Simulation summary

According to r2SCAN, the point defect Au_Si in 4H-SiC (Si(h) site, total magnetization 2 μ_B (q = +1) and 3 μ_B (q = 0)) (remark: such energies were too low in their lab check) has an E_em for electron capture at q = +1 (vertical, if radiative) of 2.13 eV, a vertical absorption energy for exciting an electron from the defect at charge 0 to the conduction band of 2.52 eV, a vertical transition energy for radiative hole capture, initial charge state 0 of 0.08 eV and an optical ionization energy (vertical) for hole detrapping from charge +1 of 0.48 eV. At the DD-r2SCAN level, the point defect P_O in α-Al2O3 (space group R-3c, No. 167) (spin magnetic moments of 1 and 0 μB in charge states +2 and +1, respectively, metastable in charge state +1) (remark: one charge is never the lowest (negative U); such values missed their lab check) shows an E_em for electron capture at q = +2 (vertical, if radiative) of 4.64 eV, a vertical absorption energy for exciting an electron from the defect at charge +1 to the conduction band of 7.79 eV, a vertical transition energy for radiative hole capture, initial charge state +1 of 2.36 eV and an optical ionization energy (vertical) for hole detrapping from charge +2 of 5.51 eV. At the r2SCAN level, the point defect Au_Hf in monoclinic HfO2 (space group P21/c, No. 14) (N↑ − N↓ equivalent to 1 μB at q = -2 and 0 μB at q = -3) (remark: it has rearranged away from the named sites; such energies were too low in their lab check) shows an E_em for electron capture at q = -2 (vertical, if radiative) of 0.22 eV and a vertical absorption energy for exciting an electron from the defect at charge -3 to the conduction band of 3.69 eV. At the HISS level, the point defect V_Si in α-quartz SiO2 (spin magnetic moments of 1 and 0 μB in charge states -3 and -4, respectively, metastable in charge state -4) (remark: an unsure charge correction; such values missed their lab check) shows an E_em for electron capture at q = -3 (vertical, if radiative) of 0.95 eV and an optical ionization energy (vertical) for hole detrapping from charge -3 of 8.02 eV. According to HISS, the point defect Fe_Si in diamond cubic Si (N↑ − N↓ equivalent to 3 μB at q = +1 and 4 μB at q = 0) (remark: a lower electronic state was found; the spin is unsure; such values missed their lab check) has an E_em for electron capture at q = +1 (vertical, if radiative) of 1.17 eV, a vertical absorption energy for exciting an electron from the defect at charge 0 to the conduction band of 1.34 eV, a vertical transition energy for radiative hole capture, initial charge state 0 of 0.08 eV and an optical ionization energy (vertical) for hole detrapping from charge +1 of 0.25 eV. According to HSE06, a vacancy of In in bixbyite In2O3 (space group Ia-3) (on the In site with 6 O neighbours at a mean 2.19 Å, net spin 2 μB at charge +1 and 1 μB at charge 0) (remark: the same atoms are lower as another defect; such energies were too low in their lab check) has an E_em for electron capture at q = +1 (vertical, if radiative) of 0.67 eV and a vertical absorption energy for exciting an electron from the defect at charge 0 to the conduction band of 2.58 eV. According to DD-r2SCAN, the point defect Se_N in beta-Si3N4 (space group P63/m, No. 176) (N site with Si coordination number 3 and average bond distance 1.74 Å, supercell moment 0 μB for charge -1, 1 μB for charge -2, metastable atomic arrangement for charge -1) (remark: it has rearranged away from the named sites; one charge is never the lowest (negative U); such values missed their lab check) has an E_em for electron capture at q = -1 (vertical, if radiative) of 0.82 eV, a vertical absorption energy for exciting an electron from the defect at charge -2 to the conduction band of 3.23 eV, a vertical transition energy for radiative hole capture, initial charge state -2 of 3.72 eV and an optical ionization energy (vertical) for hole detrapping from charge -1 of 6.13 eV. According to HSE06, Zn-site K in ZnO (total magnetic moment 1 μB for q = 0 and 0 μB for q = -1) (remark: such energies were too low in their lab check) has an E_em for electron capture at q = 0 (vertical, if radiative) of 1.30 eV and an optical ionization energy (vertical) for hole detrapping from charge 0 of 1.25 eV. At the r2SCAN level, the point defect Zn_i in zinc-blende SiGe (ordered alloy, total magnetic moment 1 μB for q = +1 and 0 μB for q = 0) (remark: such energies were too low in their lab check) shows an E_em for electron capture at q = +1 (vertical, if radiative) of 0.50 eV, a vertical absorption energy for exciting an electron from the defect at charge 0 to the conduction band of 0.54 eV, a vertical transition energy for radiative hole capture, initial charge state 0 of 0.23 eV and an optical ionization energy (vertical) for hole detrapping from charge +1 of 0.27 eV. According to DD-r2SCAN, the point defect W_Ga in monoclinic Ga2O3 (6-fold O-coordinated Ga site, mean distance 2.00 Å, total magnetic moment 1 μB for q = +2 and 2 μB for q = +1) (remark: the host also self-traps holes; such values missed their lab check) has a vertical transition energy for radiative hole capture, initial charge state +1 of 2.43 eV and an optical ionization energy (vertical) for hole detrapping from charge +2 of 4.59 eV. At the HISS level, the point defect Os_Ga in wurtzite GaN (N↑ − N↓ equivalent to 1 μB at q = +2 and 0 μB at q = +1) (remark: such values missed their lab check) shows an E_em for electron capture at q = +2 (vertical, if radiative) of 2.24 eV, a vertical absorption energy for exciting an electron from the defect at charge +1 to the conduction band of 3.40 eV, a vertical transition energy for radiative hole capture, initial charge state +1 of 0.66 eV and an optical ionization energy (vertical) for hole detrapping from charge +2 of 1.82 eV. According to HISS, the point defect W_Hf in HfZrO4 (space group Pc, No. 7) (N↑ − N↓ equivalent to 1 μB at q = -3 and 0 μB at q = -4) (remark: the host also self-traps holes; such values missed their lab check) has a vertical transition energy for radiative hole capture, initial charge state -4 of 4.90 eV. According to r2SCAN, Ge on N's site in wurtzite AlN (space group P63mc) (net spin 0 μB at charge +5 and 1 μB at charge +4) (remark: one charge is never the lowest (negative U); an unsure charge correction; such energies were too low in their lab check) has an E_em for electron capture at q = +5 (vertical, if radiative) of 2.69 eV and an optical ionization energy (vertical) for hole detrapping from charge +5 of 2.21 eV. At the HISS level, a vacancy of La in hexagonal La2O3 (space group P-3m1) (net spin 1 μB at charge -2 and 0 μB at charge -3) (remark: one charge is never the lowest (negative U); such values missed their lab check) shows an E_em for electron capture at q = -2 (vertical, if radiative) of 3.05 eV. At the HSE06 level, the point defect Ru_Zr in monoclinic ZrO2 (space group P21/c, No. 14) (N↑ − N↓ equivalent to 3 μB at q = +1 and 2 μB at q = 0) (remark: the host also self-traps holes; such energies were too low in their lab check) shows a vertical transition energy for radiative hole capture, initial charge state 0 of 1.09 eV and an optical ionization energy (vertical) for hole detrapping from charge +1 of 2.76 eV. At the r2SCAN level, V_Ge-Bi_Ge in Ge-I (N↑ − N↓ equivalent to 2 μB at q = -1 and 1 μB at q = -2) (remark: the spin is unsure; depends on the cell's size; such energies were too low in their lab check) shows an E_em for electron capture at q = -1 (vertical, if radiative) of 0.17 eV, a vertical absorption energy for exciting an electron from the defect at charge -2 to the conduction band of 0.21 eV, a vertical transition energy for radiative hole capture, initial charge state -2 of 0.23 eV and an optical ionization energy (vertical) for hole detrapping from charge -1 of 0.28 eV.